Calculated properties

At the HSE06 on r2SCAN geometries level, an In atom (bonded to 5 O; 3.82 Å from the defect) at interstitial H (charge +1; as a hydroxyl; nearest metals In at 2.5 Å, In at 2.7 Å, In at 2.7 Å, Ga at 2.7 Å and Ga at 2.8 Å) in InGaZnO$_{4}$ (amorphous) (remark: such values missed their lab check, which had only other elements; a learned potential made the glass) shows a ¹¹⁵In nuclear quadrupole coupling constant (C_Q) of 259 MHz.